DFT results

1. 4H-SiC (P63mc) doped with 7.6×10²⁰ cm⁻³ V (1.56% of the Si sublattice), charge-neutral periodic doping, quasicubic site bonded to 4 carbon atoms, cell fixed to the undoped r2SCAN lattice, dopant site symmetry m, no spin-orbit interaction: TASK on r2SCAN geometries (remark: not checked against measurements; another form is close in energy, and other methods may prefer it) theoretical minority-spin in-gap impurity band centroid above the valence band edge 2.85 eV, theoretical minimum energy E_min of the impurity-derived minority-spin gap states (vs. VBM) 2.80 eV, theoretical E_top − E_VBM of the minority-spin in-gap impurity band 2.89 eV, filling fraction of the minority-spin dopant-induced band in the bandgap 0.0 %, V character of the minority-spin in-gap impurity band 85 %, weight on the first coordination shell of V of the minority-spin impurity band (IB) within the bandgap 2 %
2. diamond (Fd-3m) with Al on 1.56% of the C sites (2.8×10²¹ cm⁻³), periodic array of neutral dopants, at the undoped r2SCAN lattice, no spin-orbit coupling: HSE06 on r2SCAN geometries (remark: not checked against measurements; its carriers are neither clearly free nor bound; the valence band edge is ill-defined) theoretical minority-spin in-gap impurity band centroid above the valence band edge 0.45 eV, theoretical minimum energy E_min of the impurity-derived minority-spin gap states (vs. VBM) 0.23 eV, theoretical E_top − E_VBM of the minority-spin in-gap impurity band 0.83 eV, filling fraction of the minority-spin dopant-induced band in the bandgap 57 %, Al character of the minority-spin in-gap impurity band 14 %, weight on the first coordination shell of Al of the minority-spin impurity band (IB) within the bandgap 35 %
3. MgZnO2 (Pmc2₁) with 12.5% W substitution for Mg (2.6×10²¹ cm⁻³), chemically ordered alloy, periodic neutral impurities, r2SCAN lattice of the undoped host, spin-orbit coupling neglected: HSE06 on r2SCAN geometries (remark: not checked against measurements; the host is distorted throughout the cell) theoretical minority-spin in-gap impurity band centroid above the valence band edge 2.70 eV, theoretical minimum energy E_min of the impurity-derived minority-spin gap states (vs. VBM) 2.25 eV, theoretical E_top − E_VBM of the minority-spin in-gap impurity band 2.82 eV, filling fraction of the minority-spin dopant-induced band in the bandgap 100 %, W character of the minority-spin in-gap impurity band 23 %, weight on the first coordination shell of W of the minority-spin impurity band (IB) within the bandgap 16 %
4. InAlP2 (P-4m2) with Ge on 6.25% of the P sites (1.4×10²¹ cm⁻³), ordered alloy, periodic array of neutral dopants, at the undoped r2SCAN lattice, no spin-orbit coupling: TASK on r2SCAN geometries (remark: not checked against measurements; its carriers are neither clearly free nor bound; the valence band edge is ill-defined) theoretical minority-spin in-gap impurity band centroid above the valence band edge 0.35 eV, theoretical minimum energy E_min of the impurity-derived minority-spin gap states (vs. VBM) 0.18 eV, theoretical E_top − E_VBM of the minority-spin in-gap impurity band 0.68 eV, filling fraction of the minority-spin dopant-induced band in the bandgap 9 %, Ge character of the minority-spin in-gap impurity band 27 %, weight on the first coordination shell of Ge of the minority-spin impurity band (IB) within the bandgap 24 %
5. O-substituted AlSb (F-43m, 3.12% O occupancy on the Sb site, 5.4×10²⁰ cm⁻³), periodic array of neutral dopants, undoped r2SCAN+rVV10 lattice, site symmetry 3m, no SOC: HSE06 on r2SCAN geometries (remark: not checked against measurements) theoretical minority-spin in-gap impurity band centroid above the valence band edge 1.25 eV, theoretical minimum energy E_min of the impurity-derived minority-spin gap states (vs. VBM) 0.81 eV, theoretical E_top − E_VBM of the minority-spin in-gap impurity band 1.35 eV, filling fraction of the minority-spin dopant-induced band in the bandgap 0.0 %, O character of the minority-spin in-gap impurity band 7 %, weight on the first coordination shell of O of the minority-spin impurity band (IB) within the bandgap 24 %
6. 3C-SiC (F-43m) with Zn on 3.12% of the C sites (1.5×10²¹ cm⁻³), periodic array of neutral dopants, at the undoped r2SCAN lattice, no spin-orbit coupling: r²SCAN (remark: not checked against measurements; the valence band edge is ill-defined) theoretical minority-spin in-gap impurity band centroid above the valence band edge 1.58 eV, theoretical minimum energy E_min of the impurity-derived minority-spin gap states (vs. VBM) 1.45 eV, theoretical E_top − E_VBM of the minority-spin in-gap impurity band 1.88 eV, filling fraction of the minority-spin dopant-induced band in the bandgap 90 %, Zn character of the minority-spin in-gap impurity band 27 %, weight on the first coordination shell of Zn of the minority-spin impurity band (IB) within the bandgap 30 %
7. 2H-stacked WSe2 (P63/mmc) in which tin substitutes for 4.17% of the tungsten atoms (impurity density 6.7×10²⁰ cm⁻³), layered bulk, ordered neutral dopant array, undoped-host r2SCAN+rVV10 cell, -6m2 site, no SOC: LAK on r2SCAN+rVV10 geometries (remark: not checked against measurements; another form is close in energy, and other methods may prefer it; the valence band edge is ill-defined) theoretical minority-spin in-gap impurity band centroid above the valence band edge 0.37 eV, theoretical minimum energy E_min of the impurity-derived minority-spin gap states (vs. VBM) 0.12 eV, theoretical E_top − E_VBM of the minority-spin in-gap impurity band 0.57 eV, filling fraction of the minority-spin dopant-induced band in the bandgap 33 %, Sn character of the minority-spin in-gap impurity band 3 %, weight on the first coordination shell of Sn of the minority-spin impurity band (IB) within the bandgap 8 %
8. O-substituted AlSb (F-43m, 1.56% O occupancy on the Sb site, 2.7×10²⁰ cm⁻³), periodic array of neutral dopants, undoped r2SCAN+rVV10 lattice, site symmetry 3m, no SOC: LAK on r2SCAN geometries (remark: not checked against measurements) theoretical minority-spin in-gap impurity band centroid above the valence band edge 1.13 eV, theoretical minimum energy E_min of the impurity-derived minority-spin gap states (vs. VBM) 0.77 eV, theoretical E_top − E_VBM of the minority-spin in-gap impurity band 1.28 eV, filling fraction of the minority-spin dopant-induced band in the bandgap 0.0 %, O character of the minority-spin in-gap impurity band 8 %, weight on the first coordination shell of O of the minority-spin impurity band (IB) within the bandgap 24 %
9. AlSb:Sn (F-43m, [Sn] = 1.1×10²¹ cm⁻³, 6.25% of the Al sublattice), periodically repeated neutral impurity, at the pure host's r2SCAN+rVV10 lattice constants, SOC not included: HSE06 on r2SCAN geometries (remark: not checked against measurements; its carriers are neither clearly free nor bound) theoretical minority-spin in-gap impurity band centroid above the valence band edge 1.68 eV, theoretical minimum energy E_min of the impurity-derived minority-spin gap states (vs. VBM) 1.34 eV, theoretical E_top − E_VBM of the minority-spin in-gap impurity band 1.86 eV, filling fraction of the minority-spin dopant-induced band in the bandgap 5 %, Sn character of the minority-spin in-gap impurity band 17 %, weight on the first coordination shell of Sn of the minority-spin impurity band (IB) within the bandgap 35 %
10. 4H-SiC (P63mc) doped with 7.6×10²⁰ cm⁻³ In (1.56% of the Si sublattice), periodic supercell, dopant charge state q = 0, h site next to 4 C, undoped r2SCAN cell parameters, site point group 3m, SOC not included: HSE06 on r2SCAN geometries (remark: not checked against measurements; another form is close in energy, and other methods may prefer it; its carriers are neither clearly free nor bound; the valence band edge is ill-defined) theoretical minority-spin in-gap impurity band centroid above the valence band edge 0.30 eV, theoretical minimum energy E_min of the impurity-derived minority-spin gap states (vs. VBM) 0.28 eV, theoretical E_top − E_VBM of the minority-spin in-gap impurity band 0.38 eV, filling fraction of the minority-spin dopant-induced band in the bandgap 24 %, In character of the minority-spin in-gap impurity band 12 %, weight on the first coordination shell of In of the minority-spin impurity band (IB) within the bandgap 29 %
11. AlN (P63mc) with Ge on 1.39% of the Al sites (6.7×10²⁰ cm⁻³), periodic array of neutral dopants, at the undoped r2SCAN lattice, no spin-orbit coupling: TASK on r2SCAN geometries (remark: not checked against measurements) theoretical minority-spin in-gap impurity band centroid above the valence band edge 5.29 eV, theoretical minimum energy E_min of the impurity-derived minority-spin gap states (vs. VBM) 5.14 eV, theoretical E_top − E_VBM of the minority-spin in-gap impurity band 5.34 eV, filling fraction of the minority-spin dopant-induced band in the bandgap 0.0 %, Ge character of the minority-spin in-gap impurity band 36 %, weight on the first coordination shell of Ge of the minority-spin impurity band (IB) within the bandgap 47 %